baddeleyite-type hafnium dioxide, native oxygen interstitial adjacent to zirconium substituting for hafnium, charge -1, spin 1/2, about C1 symmetry, nucleus: O with 1 O at 2.03 Å and 3 Hf at 2.08 to 2.20 Å, 2.03 Å from the atom with the most spin by DD-PBE0 on HSE06 geometries (remark: this charge is never the stable one) => ¹⁷O hyperfine coupling (Axx + Ayy + Azz)/3 -50.7 MHz, anisotropic ¹⁷O hyperfine coupling constant b (A∥ = a + 2b) -64.9 MHz, oxygen-17 quadrupole coupling constant (QCC) -4.14 MHz, net spin within the atom's Voronoi cell 0.384 electrons
alpha-Al2O3 (R-3c), Si on Al's site next to Zn on Al's site, charge -1, spin 1/2, about C1 symmetry, nucleus: O with 3 Al at 1.80 to 1.92 Å, 2.32 Å from the atom with the most spin by r²SCAN on HSE06 geometries (remark: this charge is never the stable one; in a test radical the isotropic part was over 25% off the all-electron value) => ¹⁷O hyperfine coupling (Axx + Ayy + Azz)/3 -101 MHz, anisotropic ¹⁷O hyperfine coupling constant b (A∥ = a + 2b) -11.1 MHz